DFT results

At the r2SCAN+rVV10 level, the band of the bend of CH bonded to two C and Ru (mixed with the Si-O stretch of OH bonded to Ru and Si; the 5th highest in wavenumber of 5 such; 6 modes per cell) at the reacting site after the step O-H* + RuCp2 → O-Ru(C5H5)* + CpH on α-cristobalite SiO2(101) surface with 4.9 single silanol groups per nm² (cell covering 1.6 square nanometres) (remark: such values missed their lab check in r2SCAN+rVV10; the product may have lower forms) shows an intensity-weighted mean harmonic frequency of 844 cm⁻¹ and a harmonic freq. (deuterated, H → D) of 655 cm⁻¹.